{"compound": "ScCuSi", "space_group": "P6_3/mmc", "system": "(0001) plane strained biaxially by +1.6%", "method": "r2SCAN", "a-axis lattice constant [Å]": 4.102, "cell length c [Å]": 6.627, "density ρ [g/cm^3]": 4.698, "average nearest-neighbor distance [Å]": 2.542, "shortest center-to-vertex distance in the Sc coordination polyhedron [Å]": 2.890, "d_max from Sc to its first coordination shell [Å]": 2.890, "measured": "unstrained ScCuSi (TiNiSi type, Pnma): density = 4.81 g/cm³ (X-ray density, X-ray diffraction)"}
{"compound": "TiAg", "space_group": "Pmma", "method": "LAK", "calculated band-gap energy [eV]": 0.00}
{"compound": "ScGe2BiSe5", "space_group": "P3m1", "method": "rev-vdW-DF2", "density of states within about 0.2 eV of the Fermi energy [states/eV per atom]": 0.257}
{"compound": "Ta4GeP3", "space_group": "C2", "method": "MACE-MPA-0 (machine-learned potential)", "Debye temperature from elastic constants [K]": 404.0}
{"compound": "orthorhombic CuGeO3", "space_group": "Pmma", "system": "-0.5% biaxial strain in the (001) plane", "method": "r²SCAN+rVV10", "remark": "not the ground state", "maximum local spin moment [Bohr magnetons]": 0.687}
{"compound": "In2C3N6", "space_group": "C2/m", "method": "optB88-vdW", "formation enthalpy [eV atom⁻¹]": 0.04}
{"compound": "chalcopyrite ZnSnSb2", "system": "(001) plane strained biaxially by +2.4%", "method": "optPBE-vdW", "lowest zone-centre optic mode frequency (negative when imaginary) [1/cm]": 40.78}
{"compound": "epsilon-TiO", "system": "(0001) plane strained biaxially by +4.5%", "method": "LDA", "density of states within about 0.2 eV of the Fermi energy [states/eV per atom]": 0.166}
{"compound": "Ti2PdN", "space_group": "P6_3/mmc", "method": "PET-MAD-S 1.6 (machine-learned potential)", "G_H [GPa]": 73.19, "E_VRH [GPa]": 194.4, "C11 [GPa]": 306.6, "C12 [GPa]": 112.3, "C13 [GPa]": 131.6, "C33 [GPa]": 332.9}
{"compound": "Cu4Sn2S2Te3Se", "space_group": "P1", "method": "r2SCAN", "remark": "doubtful: the gap is so narrow that the bands may be crossed or inverted", "calculated band-gap energy [eV]": 0.07}
{"compound": "VWRhAu", "space_group": "Pmmm", "method": "r2SCAN", "remark": "without LO-TO splitting", "highest Γ-point phonon frequency [1/cm]": 234}
{"compound": "PtSe2I6", "space_group": "P-1", "system": "in the PtSe2Br6 lattice", "method": "rVV10", "lowest zone-centre optic mode frequency (negative when imaginary) [1/cm]": 32.03}
{"compound": "Sc4PSe3", "space_group": "Pm-3m", "system": "-2% biaxial strain in the (111) plane", "method": "PBEsol", "remark": "without LO-TO splitting", "highest Γ-point phonon frequency [1/cm]": 305}
{"compound": "AcScSeO6", "space_group": "P312", "method": "PBEsol", "atomic volume [Å³/atom]": 13.7}
{"compound": "MnOsAl", "space_group": "P4/nmm", "method": "PBEsol", "lowest zone-centre optic mode frequency (negative when imaginary) [1/cm]": 124.0}
{"compound": "BeZnGe2As4", "space_group": "I-42m", "system": "in the BeZnSn2As4 lattice", "method": "WC", "calculated band-gap energy [eV]": 0.00}